| formula | symmetry | case | method | remark | result |
|---|---|---|---|---|---|
| I-42d CuInS2(101) on Fm-3m PbS(110) | - | - | r²SCAN+rVV10 with HSE06 band edges | - | valence-band edge of CuInS2 above that of PbS -0.193 eV; conduction-band edge of CuInS2 above that of PbS 0.552 eV |
| Co(0001) (P6_3/mmc)/GaN(0001)A (P6_3mc) | - | - | r²SCAN+rVV10 with HSE06 band edges | this method failed a lab check: a barrier's change between two metals on one substrate | electron Schottky barrier 1.42 eV; hole Schottky barrier 1.78 eV |
| Zn2GaTaN4 | I-42m, #121 | - | r2SCAN | - | calculated density 7.45 g/cm3; energy relative to competing phases 22 meV per atom; cohesive energy per atom 4.77 eV/atom |
| ZnInNS | Pca2_1, #29 | (010) face | r2SCAN | - | surface energy γ 0.52 J/m^2 |
| Nb(110) on MgF2(101) | - | - | r²SCAN+rVV10 | - | interlayer distance at the interface 1.96 Å |
| Ga3PO7(11-20) (R3m) on top of CaPtO3(001) (Cmcm) | - | - | r²SCAN+rVV10 | - | smallest cross-interface atomic separation 1.78 Å |
| Co2AlSi2(0001) (P-3m1) on top of CaO(100) (Fm-3m), coincidence cell 2 | - | - | r²SCAN+rVV10 | this method failed a lab check: work of separation | interfacial work of separation 1.18 J/m^2 |
| Pnma SnSe(100) on R-3c Al2O3(0001) | - | - | r²SCAN+rVV10 | - | interfacial work of separation 0.745 J/m^2; smallest cross-interface atomic separation 2.44 Å; interface dipole potential 0.727 eV |